Within DD-PBE0 on HSE06 geometries, the V$_{\mathrm{Ga}}$-H$_{\mathrm{i}}$ associate in GaN (charge 0, spin 1, about Cs symmetry, nucleus: Ga with 4 N at 1.93 to 1.95 Å, 1.93 Å from the atom with the most spin, mean of 2 alike, the lower in isotropic coupling's size of 2 such) is found to have a ⁶⁹Ga quadrupole coupling constant of 10.9 MHz and a local spin population from Voronoi analysis of -0.005 electrons.